DFT (r2SCAN) run on wurtzite AsB, +2.4% biaxial strain parallel to (0001) finished: energy difference ΔE with respect to the unstrained lattice = 18.32 meV/atom, mean in-plane stress (negative in compression) = 8.583 GPa
DFT (r2SCAN) run on phoenicochroite (CrO₅Pb₂), under uniaxial strain of +0.8% in the [100] direction finished: energy difference ΔE with respect to the unstrained lattice = 0.223 meV/atom, uniaxial stress (+ tensile, − compressive) = 0.560 GPa
DFT-PBEsol run on O3-NaO₂Rh (R3̄m), -0.75% biaxial strain parallel to (0001) finished: energy difference ΔE with respect to the unstrained lattice = 1.286 meV/atom, mean in-plane stress (negative in compression) = -2.327 GPa
GFN1-xTB (tight binding) run on GeSi (P3̄m1), +2.4% biaxial strain parallel to (112̄0) finished: energy difference ΔE with respect to the unstrained lattice = 12.16 meV/atom, mean in-plane stress (negative in compression) = 3.420 GPa
rigid-ion Morse (force field) run on MgO₄Zn₃ (Pmm2), uniaxially strained by +1.6% along [100], zero transverse strain finished: energy difference ΔE with respect to the unstrained lattice = 1.969 meV/atom, uniaxial stress (+ tensile, − compressive) = 3.322 GPa
MEAM (force field) run on Fe₂Ni (P3̄m1), +0.75% biaxial strain parallel to (101̄0) finished: energy difference ΔE with respect to the unstrained lattice = 1.069 meV/atom, mean in-plane stress (negative in compression) = 1.964 GPa
DFT (r2SCAN) run on Ga2ScInO6 (R3), -3% biaxial strain in the (0001) plane finished: energy difference ΔE with respect to the unstrained lattice = 26.46 meV/atom, mean in-plane stress (negative in compression) = -13.29 GPa
CHGNet 0.3.0 (machine-learned potential) run on C₄Nb₃Zr (R3̄m), +2% (0001) biaxial strain, out-of-plane dimension fixed finished: energy difference ΔE with respect to the unstrained lattice = 17.81 meV/atom, mean in-plane stress (negative in compression) = 11.32 GPa
rev-vdW-DF2 run on GeSb₂Se₄, two-dimensional structure, ε_biax = +1% in plane finished: energy difference ΔE with respect to the unstrained lattice = 1.273 meV/atom, mean in-plane 2D stress (positive = tensile) = 1.055 N/m
PET-MAD-S 1.6 (machine-learned potential) run on Ge₃N₈Zr₃ (R3), +2% biaxial strain parallel to (0001) finished: energy difference ΔE with respect to the unstrained lattice = 6.245 meV/atom, mean in-plane stress (negative in compression) = 3.180 GPa
DFT-PBE run on HfLi₅P₃ (C2/c), -0.8% biaxial strain parallel to (001) finished: energy difference ΔE with respect to the unstrained lattice = 0.739 meV/atom, mean in-plane stress (negative in compression) = -0.794 GPa
GFN1-xTB (tight binding) run on fluorite-type CoSi₂ (Fm3̄m), -0.8% biaxial strain parallel to (110) finished: energy difference ΔE with respect to the unstrained lattice = 1.294 meV/atom, mean in-plane stress (negative in compression) = -1.931 GPa